r²SCAN+rVV10 gives butyl(dimethylamino)dimethylsilane adsorbed on bare TiN(100) (1.16 nm² cell) (remark: crowded by its periodic images) a shortest nitrogen–titanium distance, from the molecule to the surface of 2.55 angstrom, a relative lengthening of the molecule's most elongated Si-N bond upon adsorption of 3 % and a Bader net charge of the adsorbate of -0.10 e.